{"compound": "solid Pb(C4H10NS)2, where C4H10NS denotes the anion with SMILES CN(C)CC[S-]", "system": "molecular crystal, space group P212121, 4 formula units per primitive cell", "method": "rev-vdW-DF2", "mean distance between bonded lead and sulfur atoms [Å]": 2.691, "mean distance between bonded lead and nitrogen atoms [Å]": 2.633, "shortest non-bonded S...H distance between molecules [Å]": 2.78, "shortest intermolecular hydrogen–hydrogen contact distance [Å]": 2.17, "shortest non-bonded C...H distance between molecules [Å]": 2.82, "shortest non-bonded Pb...S distance between molecules [Å]": 3.89}